First-principles data

formula, space group, system, theory, remark, result
reaction Si(OH)3-SiH2PH2 + HF2⁻ in water that cleaves the Si-Si bond (cluster model of P-doped silicon), -, "3 additional explicit water molecules, 1 M etchant, associative mechanism", ωB97M-V/SMD//B3LYP-D4, this method missed its lab check, "Gibbs energy change ΔG for forming the prereaction complex from the separated reactants at 25 °C 9.3 kJ mol⁻¹; free energy of TS1 (Si–F formation with H transfer) relative to the isolated reactants at 25 °C 45.8 kJ mol⁻¹; Gibbs energy change from the separated reactants to the first intermediate (adduct) at 25 °C 34.2 kJ mol⁻¹; ΔG‡ of TS2 (Si–Si scission, 25 °C) measured from the separated reactants 53.3 kJ mol⁻¹; Gibbs free energy change at 25 °C from the separated reactants to the second intermediate, with the bond broken and a new group bonded to the central atom 30.7 kJ mol⁻¹; product-complex free energy at 25 °C, referenced to the free reactants -110.8 kJ mol⁻¹"
pristine GaAs (110) facet, -, "P atom (bonded to 3 H, and to Ga of the surface) of intact adsorbed PH3, surface coverage 0.74 nm⁻²", r2SCAN+rVV10, -, "bond length d(P-H) 1.41 Å; P–Ga(surf) bond length 2.48 Å; height along the surface normal, measured from the adsorbate-free slab's topmost heavy atom 1.6 Å"
the intermediate in the aqueous cleavage of the Si-Br bond of Si(SiH3)3-Br (a cluster model of silicon after a halogen's etch) by F⁻, -, "1 further explicit water, etchant at 1 mol/L, associative path; at this point: adduct", ωB97M-V/SMD//B3LYP-D4, -, Wiberg bond order between the central Si and the leaving Br 0.23; IAO-derived charge of the silicon center 0.46 e; intrinsic atomic orbital (IAO) charge of the departing bromine -0.71 e; bond order (Wiberg) of the new Si–F linkage 0.48
the reaction Rh(acac)(cod)* → Rh(cyclo[CH2CH2CHCHCH2CHCHCH])(acac)* + H* on Rh(111) precovered with 11.4 Al per nm², -, "1.57 nm² cell, acac: acetylacetonate, cod: 1,5-cyclooctadiene", harmonic transition-state theory on r2SCAN+rVV10//rev-vdW-DF2, "the same calculation in rev-vdW-DF2 missed its lab check on clean surfaces' barriers; the layer has a lower arrangement that the search missed; the search may have missed a lower arrangement of the layer; the slab's lower magnetic state isn't used; may be too fast, as any rise to the separated fragments isn't counted", log₁₀ of the surface reaction probability per collision from the gas phase at 300 °C 0.0
a-InZnO (In:Zn = 1:2), -, "O atom (neighbours Zn at 2.02 Å (which has 4 O), In at 2.12 Å (5 O), Zn at 2.16 Å (5 O), In at 2.19 Å (4 O); 2.85 Å from the defect) at an O vacancy (charge 0; the missing O was bonded to 2 In and 1 Zn; nearest metals Zn at 1.6 Å, In at 1.7 Å, In at 1.8 Å, In at 3.3 Å and Zn at 3.6 Å)", HSE06 on r2SCAN geometries, such values missed their lab check; a learned potential made the glass, C_Q (e²qQ/h) of ¹⁷O 3.32 MHz; asymmetry parameter of the nuclear quadrupole interaction 0.05
SiO2 on 4H-SiC(1-100), -, C atom (bonded to 4 Si at 1.84 to 1.89 Å; 1.9 Å from the defect's centre; 0.3 Å into the 4H-SiC from the interface) at a Si dangling bond (backed by three C) (charge 0; spin moment 1 μB; 0.3 Å into the 4H-SiC from the interface) in a stack, PBEsol ΔSCF on HSE06 geometries, atoms' shifts narrowly missed their lab check; one small model of the interface; the mean of any spin-split line, "EB(C 1s, with defect) − EB(C 1s, same atom without defect) 0.02 eV"
Mo(110)/a-Al2O3/Mo(110) stack with 6.2 extra O atoms per nm², -, "Mo atom (bonded to 1 O at 2.19 Å, 9 Mo at 2.61 to 3.12 Å and 1 Y at 3.46 Å; bonded to the added Y; in the electrode's outer plane) at Y on Al's site (2.4 Å into the amorphous Al2O3 from the electrode's outer plane) in a stack", r²SCAN, "one small model of the interface; the stack has a lower, rebuilt form", Bader atomic charge QB(Mo) in the electronic ground state 0.14 e
interstitial Hf in amorphous WSi2, -, "atom relaxed after insertion at the largest voids, unweighted mean over sites", r²SCAN, a learned potential made the glass, "QB(Hf), relaxed site 1.49 e; QTAIM atomic volume of Hf at the equilibrium position 13.2 Å³; magnetic moment on Hf at its relaxed site 0 μ_B; dNN of Hf at its relaxed site 2.63 Å"
ZrO2 (polar orthorhombic Pca2₁) doped with Be on 3.12% of the cation sublattice and charge-balanced by vacancies on 1.56% of O sites, -, "+2% biaxially strained (111) film, disorder represented by a single Zr31BeO63 SQS, concerted polarization flip via Pbcm as the oxygens pass between cations from one side of their plane to the other", r2SCAN+rVV10, -, volume per cation site at the transition state 34.03 Å³; theoretical bandgap energy (at the transition state) 3.5 eV
"α-Ga2O3 (R-3c) with 1.56 % of the Ga atoms substituted by Ce, i.e. 6.5×10²⁰ Ce per cm³", -, "periodic dopants in the neutral charge state, lattice vectors of the r2SCAN-relaxed undoped host, spin-orbit effects omitted", LAK on r2SCAN geometries, "not checked against measurements; dopant states pin the Fermi level, so the carrier count is an estimate", "VBM shift upon doping, with host-core alignment -0.015 eV; Bloch spectral weight of the VB edge 91 %; projection of the VBM state onto Ce 0.3 %; VB edge exchange splitting (minority spin minus majority spin) 0.001 eV; ΔE_CBM (doped minus undoped, host cores aligned) 0.069 eV; conduction-band-edge spectral weight after doping 95 %"
monoclinic ZrO2, P21/c, "Ge on Zr's site next to Ge on Zr's site, charge -2, atom: O with 1 Ge at 1.86 Å and 2 Zr at 2.20 to 2.24 Å, 1.9 Å from the defect", r²SCAN, -, ground-state partial charge on oxygen from Bader analysis -1.29 e; defect-induced change in the Bader charge on oxygen 0.07 e
a-InGaO (In:Ga = 2:1), -, "O atom (neighbours Ga at 1.90 Å (which has 4 O), Ga at 1.90 Å (4 O), In at 2.08 Å (6 O); 2.56 Å from the defect) at an O vacancy holding one H (charge -1; as H on metal; the missing O was bonded to 1 In and 2 Ga; nearest metals Ga at 1.8 Å, Ga at 2.0 Å, In at 2.4 Å, Ga at 2.8 Å and In at 3.1 Å)", LAK on r2SCAN geometries, "such values missed their lab check; a learned potential made the glass; it may ionize in a larger cell; metals trap two of the electrons, and in HSE06 such forms are almost never as stable as charge +1", C_Q (e²qQ/h) of ¹⁷O 4.82 MHz; asymmetry parameter of the nuclear quadrupole interaction 0.10
a-In–Ga–Zn–O with cation ratio In:Ga:Zn = 1:1:4, -, "Zn atom (bonded to 4 O; 3.47 Å from the defect) at an O vacancy holding one H (charge +1; as H on metal; the missing O was bonded to 2 Ga and 2 Zn; nearest metals Ga at 1.8 Å, Ga at 1.9 Å, Zn at 2.5 Å, Zn at 2.7 Å and Zn at 3.3 Å)", LAK on r2SCAN geometries, such values missed their lab check; a learned potential made the glass; includes a lasting rearrangement of the glass, electric quadrupole interaction constant C_Q(⁶⁷Zn) -6.9 MHz
attack of F⁻(aq) that cleaves the Ge–O linkage in GeF3–OSi(OH)3 (a molecular model of germanium silicate), -, "3 additional explicit water molecules, 1 M etchant, associative mechanism", ωB97M-V/SMD//B3LYP-D4, "this method missed its lab check; no saddle was found, so a constrained structure stands in for it", electronic energy of the first saddle point (Ge–F bond formation) measured from the separated reactants -62.7 kJ mol⁻¹
HF2⁻/NH4⁺ etching of the Ge-H bond of the GeH2(SiH3)-H cluster (model for SiGe) in water, -, "explicit solvation by 3 extra waters, 1 molar etchant in preassociated form, direct channel, not via an adduct", PBE0-D3(BJ)/SMD//B3LYP-D4, this method missed its lab check; ωB97M-V's barriers for Ge and SiGe are far above those from measured etch rates, maximum Gibbs energy rise from the reactants or any minimum to a later transition state at 25 °C 127.4 kJ mol⁻¹; per-bond log10 TST rate (rate in s⁻¹) for 1 M preassociated etchant at T = 25 °C -9.5
a-GaZnO (Ga:Zn = 5:1), -, "O atom (bonded to 3 Ga; 1.84 Å from the defect) at an O vacancy with two H 2.7 and 4.2 Å away (charge +2; as one H on metal and a hydroxyl; the missing O was bonded to 3 Ga; the metals nearest to the vacant site are Ga at 2.0 Å, Ga at 2.1 Å, Ga at 2.4 Å, Ga at 2.8 Å and Ga at 3.4 Å)", HSE06 on r2SCAN geometries, such values missed their lab check; a learned potential made the glass, C_Q (e²qQ/h) of ¹⁷O 4.92 MHz